Calculated properties

crystal	symmetry	theory	result
KCu2H3S2O10	C2/m	r²SCAN	gap slope with pressure -13.6 meV/GPa; theoretical gap slope with log volume 0.71 eV; theoretical least direct gap slope with log volume 0.74 eV; log moment slope with log volume 0.03; hydrostatic bulk modulus 52.0 GPa
V3OF7	C2221	r²SCAN+U	mean Bader charge (V) 2.07 e; mean Bader charge (O) -1.00 e; mean Bader charge (F) -0.75 e
C5H10ClN3	P21/c	r²SCAN+rVV10 shifted to the HSE06 gap	refractive index at long wavelengths 1.66; electronic permittivity 2.76; refractive index at 589 nm 1.68; birefringence at long wavelengths 0.137; birefringence at 589 nm 0.147; Abbe number 42
NiSrF6	R-3	r²SCAN+U	electrons per atom (filled shells, Ni 3d) 7.7; band centre from the valence band top (filled shells, Ni 3d) -3.41 eV; electrons per atom (filled shells, F 2p) 5.6; band centre from the valence band top (filled shells, F 2p) -1.53 eV